DFT results

Q: What does DFT-LDA give for tungsten zirconium selenide (W3ZrSe8) [Pmm2, No. 25] (+1% uniaxial strain along [001])?
A: The density of electronic states g(E) within roughly 0.4 eV on either side of the Fermi level is 0.326 states/eV per atom.

Task: estimate the PBE+U result for intermetallic TmFe2In [Fm-3m, No. 225].
Answer: volume per atom 17 Å3/atom

Task: estimate the MACE-MPA-0 (machine-learned potential) result for tantalum tungsten titanium carbide (TaWTi6C8) [P2/m, No. 10].
Answer: volume per atom 10 Å3/atom

Task: estimate the PBE+U result for magnesium chromium bismuth oxide (Mg2CrBiO6) [Cmcm, No. 63].
Answer: total magnetic moment per atom 0.1 Bohr magnetons per atom